[DFT-r2SCAN] monoclinic Cr2GaRbO8 (1 0 0) (C2/m), terminated by O over O: surface energy = 0.36 J/m2
[r2SCAN+rVV10] inverse perovskite Ba3PbO (Pm-3m), (100) surface, ending in half a plane of Ba2O over BaPb: surface energy = 0.70 J/m2
[DFT-r2SCAN] orthorhombic Al5Ru6Mo (0 1 1) (Immm), terminated by a half layer of Al over Ru, Al, Ru, Al, Ru and Mo: surface energy = 2.84 J/m2
[DFT-r2SCAN] R-Nb2O5 (1 0 0), terminated by O over NbO: surface energy = 0.82 J/m2
[DFT-r2SCAN] orthorhombic PtSc2 (1 0 0) (Pnma), terminated by Sc over Sc and Pt: surface energy = 1.50 J/m2
[DFT-r2SCAN] monoclinic SrLiBO3 (0 1 0) (P2_1/c), terminated by O over Li: surface energy = 0.92 J/m2
[r2SCAN+U] cubic Ni2SiO4 (1 1 0) (Fd-3m), terminated by a half layer of NiO2 over NiSiO2: surface energy = 2.24 J/m2
[r2SCAN+rVV10] monoclinic NaH4PO8S (0 0 1) (P2_1), terminated by O over Na: surface energy = 0.39 J/m2
[DFT-r2SCAN] cubic Pd3LaS4 (1 1 0) (Pm-3n), terminated by a half layer of PdS2 over Pd: surface energy = 0.95 J/m2
[DFT-r2SCAN] Ba3(BO3)2 (R-3c), (0001) surface, ending in BO3 over 3 Ba: surface energy = 0.45 J/m2
[r2SCAN+rVV10] orthorhombic CdC10N2H8I2 (0 2 1) (Cmmm), terminated by 4 H over C4I: surface energy = 0.16 J/m2
[DFT-r2SCAN] tetragonal InCu2La2 (2 0 1) (P4/mbm), terminated by Cu over La: surface energy = 0.90 J/m2
[DFT-r2SCAN] triclinic Ta2Bi4O11 (0 1 0) (P-1), terminated by BiO over O: surface energy = 0.61 J/m2
[DFT-r2SCAN] orthorhombic ZnSr2O3 (1 0 0) (Pnma), terminated by O over Sr: surface energy = 1.21 J/m2
[r2SCAN+rVV10] orthorhombic ordered Mg0.5Cd0.5Te (0 1 0) (Amm2), terminated by a half layer of CdTe over MgTe: surface energy = 0.36 J/m2
[DFT-r2SCAN] GeMoO4 (I41md), (100) surface, ending in O over GeMoO2: surface energy = 1.07 J/m2